Computed values

| crystal | space group | case | functional | result |
|---|---|---|---|---|
| TiNbO4 | P4/mmm | +0.8% uniaxial strain along [001] | PBEsol | N(E) within ~0.2 eV of EF 0.625 states/eV per atom; DOS spin polarization near EF 91.99 %; highest spin magnetic moment among all atomic sites 0.377 μB; E_strain 0.989 meV/atom; uniaxial stress (+ tensile, − compressive) 4.163 GPa |
| Co6MoTa | P4/mmm | - | r²SCAN | N(E) within ~0.2 eV of EF 0.829 states/eV per atom |
| AlTiAs | Fdd2 | +2.4% biaxial strain in the (001) plane | PBE | N(E) within ~0.2 eV of EF 0.378 states/eV per atom; E_strain 15.76 meV/atom; mean biaxial stress (tension positive) 6.649 GPa |
| NiPtPdMn | Pmmm | on the lattice of MnCoPtNi | PBEsol | N(E) within ~0.2 eV of EF 0.936 states/eV per atom; average vF 3.032 10⁵ m/s; DOS spin polarization near EF 14.05 %; highest spin magnetic moment among all atomic sites 3.368 μB |
| MoSiC2 | P3m1 | - | PBEsol | N(E) within ~0.2 eV of EF 0.404 states/eV per atom |
| Si5Ge3Sn2 | R3m | at 0.5 GPa | PBEsol | N(E) within ~0.2 eV of EF 0.195 states/eV per atom |
| NiCrSe2 | P-3m1 | -0.8% uniaxial strain along [1-100] | PBEsol | N(E) within ~0.2 eV of EF 0.622 states/eV per atom; DOS spin polarization near EF 52.43 %; highest spin magnetic moment among all atomic sites 2.580 μB; E_strain 0.267 meV/atom; uniaxial stress (+ tensile, − compressive) -0.796 GPa |
| TaNbC2 | P-6m2 | - | r²SCAN | N(E) within ~0.2 eV of EF 0.408 states/eV per atom; average vF 6.500 10⁵ m/s |